Calculated properties

Q: What does PBEsol give for Ga substituting for Cd (next to 1 S and 3 Se) in Cd2SSe [P3m1] (1 in 18)?
A: The computed largest energy gap near the Fermi level is 0.632 eV and the computed E_LUMO − E_HOMO is 0.000 eV.

Task: estimate the GFN1-xTB (tight binding) result for a substitutional Cl impurity at the Br site (Cl_Br) in Ag2BrI [R3m, no. 160] (on 1 of 7 sublattice sites).
Answer: computed largest energy gap near the Fermi level 2.494 eV and computed E_LUMO − E_HOMO 2.494 eV

Q: What does MS2 give for a substitutional Fe impurity at the Ga site (Fe_Ga) (site 2 of 2) in Ga3AlAs4 [P-42m, no. 111] (1-in-12 doping, with -1.2% equibiaxial strain parallel to (001))?
A: The computed largest energy gap near the Fermi level is 0.399 eV and the computed E_LUMO − E_HOMO is 0.384 eV.
In experiments on Ga0.75Al0.25As (alloy, F-43m), the band gap is 1.81 eV (film, 300 K, direct, reflectivity).

Task: estimate the r2SCAN+D3(BJ) result for trigonal selenium.
Answer: computed largest energy gap near the Fermi level 1.105 eV and computed E_LUMO − E_HOMO 1.105 eV
Experimentally, Se (P3221) has a band gap of 1.85 eV (300 K).

Task: estimate the PBE result for a substitutional Si impurity at the Sb site (Si_Sb) (next to 4 Al) in GaAl2Sb3 [I-4m2, no. 119] (on 1 of 15 sublattice sites).
Answer: computed largest energy gap near the Fermi level 0.739 eV and computed E_LUMO − E_HOMO 0.000 eV

Q: What does PBE+D3(BJ) give for a neutral vacant S site (Va_S) (2-fold site) in antimony trisulfide [C2/m, no. 12] (30-atom supercell)?
A: The computed largest energy gap near the Fermi level is 0.408 eV and the computed E_LUMO − E_HOMO is 0.408 eV.
When undoped Sb2S3 (Pnma) is measured, the band gap is 1.7 eV (0 K).

Q: What does HSE06 give for Al3NP2 [P3m1]?
A: The computed largest energy gap near the Fermi level is 0.854 eV and the computed E_LUMO − E_HOMO is 0.854 eV.

Q: What does HSE03 give for F substituting for O in LiNbO2 [P63/mmc] (1 in 16) (remark: doubtful: the moment doesn't fit the electron count, so bands are partly filled on this k-mesh)?
A: The computed largest energy gap near the Fermi level is 0.265 eV, the computed E_LUMO − E_HOMO is 0.000 eV, the cell spin magnetic moment is 0.556 Bohr magnetons and the highest spin moment of any atom is 0.124 Bohr magnetons.

Task: estimate the PBEsol result for As substituting for S (next to 3 Sb and 3 Sn) in a sheet of SnBiSbS4 (1 in 16) (remark: doubtful: the moment doesn't fit the electron count, so bands are partly filled on this k-mesh).
Answer: computed largest energy gap near the Fermi level 0.449 eV and computed E_LUMO − E_HOMO 0.000 eV

Q: What does HSE06@PBE give for a substitutional P impurity at the O site (P_O) (site 2 of 2) in tin dioxide [Cmmm, no. 65] (6.25% P-doped, under -2.4% (110) epitaxial strain)?
A: The computed largest energy gap near the Fermi level is 1.259 eV, the computed E_LUMO − E_HOMO is 1.259 eV, the cell spin magnetic moment is 1 Bohr magnetons and the highest spin moment of any atom is 0.329 Bohr magnetons.
In experiments on SnO2 (phase not stated), the band gap is 3.5 eV (approximate value, undoped n-type).

Task: estimate the r2SCAN+rVV10 result for Bi substituting for Se in WSeTe [P-6m2] (1 in 8).
Answer: computed largest energy gap near the Fermi level 0.695 eV and computed E_LUMO − E_HOMO 0.000 eV

Q: What does HSE06@PBE give for a neutral Se-on-S antisite defect (Se_S) in In2Ga2SSe3 [P3m1, no. 156] (32-atom supercell, +1% in-plane biaxial strain, (0001)-oriented in the ordered crystal's frame)?
A: The computed largest energy gap near the Fermi level is 0.788 eV and the computed E_LUMO − E_HOMO is 0.788 eV.